DFT results

- (001)-oriented monoclinic HfO2 on amorphous SiO2, O atom (bonded to 1 Si at 1.59 Å and 1 Hf at 2.01 Å with an angle of 142°; 1.3 Å from the defect's centre; 0.4 Å into the amorphous SiO2 from the interface) at an O vacancy (charge +2; 0.2 Å into the monoclinic HfO2 from the interface) in a stack: r2SCAN ΔSCF on HSE06 geometries (remark: atoms' shifts narrowly missed their lab check; one small model of the interface; includes a wider rearrangement of the stack; atoms move off their sites; the defect has rebonded away from its first site; not converged with the cell's size) defect-induced shift in the O 1s binding energy of the same atom 0.28 eV
- In-Ga-O in the amorphous phase (In:Ga at. ratio 1:5), O atom (neighbours Ga at 1.84 Å (which has 4 O), Ga at 1.93 Å (6 O), Ga at 1.93 Å (5 O); 3.26 Å from the defect) at an O vacancy (charge 0; the missing O was bonded to 1 In and 3 Ga; nearest metals Ga at 1.3 Å, In at 2.2 Å, Ga at 2.4 Å, Ga at 3.0 Å and In at 3.5 Å): r2SCAN ΔSCF (remark: not checked against measurements; a learned potential made the glass) O 1s chemical shift in binding energy, referenced to the average of all O sites in the defect-free film 0.17 eV
- a-Al2O3-coated a-SiO2, O atom (bonded to 3 Al at 1.79 to 1.90 Å; 3.4 Å from the defect's centre; 3.8 Å into the amorphous Al2O3 from the interface) at an O vacancy (charge +2; 4.4 Å into the amorphous Al2O3 from the interface) in a stack: HSE06 ΔSCF (remark: atoms' shifts narrowly missed their lab check; one small model of the interface; includes a wider rearrangement of the stack) O 1s core-electron binding energy shift (ΔCEBE), zeroed at the interior average of the amorphous Al2O3 film without the defect 1.18 eV
- a-InGaZnO (In:Ga:Zn = 3:1:2), O atom (of a hydroxyl; neighbours Ga at 1.91 Å (which has 5 O), Zn at 2.02 Å (4 O); H at 0.989 Å; 0.99 Å from the defect) at interstitial H (charge -1; as a hydroxyl; nearest metals Zn at 2.3 Å, Ga at 2.4 Å, Zn at 2.7 Å, In at 2.8 Å and Ga at 2.8 Å): HSE06 ΔSCF on r2SCAN geometries (remark: a learned potential made the glass; it may ionize in a larger cell; metals trap two of the electrons, and in HSE06 such forms are almost never as stable as charge +1; includes a lasting rearrangement of the glass; without the cell's charged background, about 0.2 eV higher per unit of positive charge) O 1s chemical shift in binding energy, referenced to the average of all O sites in the defect-free film 1.20 eV
- monoclinic ZrO2 (space group P21/c), Si substitutional on Zr, charge 0, atom: O with 3 Zr at 2.09 to 2.15 Å, 3.0 Å from the defect: HSE06 ΔSCF on r2SCAN geometries (remark: such values missed their lab check) oxygen 1s core-electron binding energy minus its value at the same site in the defect-free lattice -0.78 eV, O 1s XPS chemical shift vs. the mean of all oxygen sites in the defect-free crystal -0.53 eV
- TiN(001)/a-HfO2/TiN(001) stack with 5.2 extra O atoms per nm², O atom (bonded to 1 Ti at 1.74 Å and 1 Hf at 2.12 Å with an angle of 151°; 1.7 Å from the defect's centre; 1.9 Å into the amorphous HfO2 from the electrode's outer plane) at a Ti vacancy (in the electrode's outer plane) in a stack: LAK ΔSCF on r2SCAN geometries (remark: atoms' shifts narrowly missed their lab check; one small model of the interface; the stack has a lower, rebuilt form; atoms move off their sites; the shift's zero is unsure by a few tenths of an eV) E_B(O 1s) − ⟨E_B⟩(O 1s in defect-free amorphous HfO2, 3–5.5 Å from the metal) -0.64 eV
- In-Zn-O in the amorphous phase (In:Zn at. ratio 1:2), O atom (neighbours Zn at 2.03 Å (which has 5 O), In at 2.09 Å (3 O), In at 2.11 Å (5 O), Zn at 2.14 Å (4 O); 2.93 Å from the defect) at an O vacancy (charge 0; the missing O was bonded to 3 In and 1 Zn; nearest metals In at 1.2 Å, Zn at 2.1 Å, In at 2.3 Å, In at 3.1 Å and In at 3.2 Å): HSE06 ΔSCF on r2SCAN geometries (remark: not checked against measurements; a learned potential made the glass; the structure isn't a minimum in HSE06) O 1s chemical shift in binding energy, referenced to the average of all O sites in the defect-free film -0.41 eV
- InGaZnO4 (amorphous, low density, 5.53 g/cm³), O atom (neighbours Ga at 1.85 Å (which has 4 O), Zn at 1.87 Å (3 O), Ga at 2.13 Å (5 O), In at 2.28 Å (6 O)), defect-free, quenched sample 3: HSE06 ΔSCF on r2SCAN geometries (remark: not checked against measurements; a learned potential made the glass) O 1s chemical shift in binding energy, referenced to the average of all O sites in the defect-free film 0.27 eV